- anticotunnite magnesium silicide: LDA average DOS within approximately ±0.4 eV of the Fermi level 0.233 states/eV per atom
- Fe5Pt4Pd [C2/m], Pd_Pt^{×} center (next to 8 Fe and 4 Pt), 30 atoms per supercell: r2SCAN average DOS within approximately ±0.4 eV of the Fermi level 0.595 states/eV per atom, spin polarisation of the electronic states near the Fermi level -50.59 %, total magnetic moment per cell 52.23 μ_B, max. atomic spin moment ms 3.204 μ_B